Simulation summary

When the N_{O}–Hᵢ complex in zinc oxide (charge +1, spin 1/2, about Cs symmetry, nucleus: Zn with 3 O at 1.96 to 1.98 Å and 1 N at 1.98 Å, 1.98 Å from the atom with the most spin, mean of 2 alike) is calculated with HSE06 (remark: the isotropic part lacks core polarization), the ⁶⁷Zn Fermi contact parameter a is -21.5 MHz and the ⁶⁷Zn dipolar hyperfine coupling T (A∥ = a_iso + 2T) is -2.09 MHz.